Ga2AlAs3 [Imm2], +4.5% biaxial strain in the (001) plane
functional: AM05
E_strain: 29.22 meV/atom
average of the two in-plane principal stresses (tension taken as positive): 4.343 GPa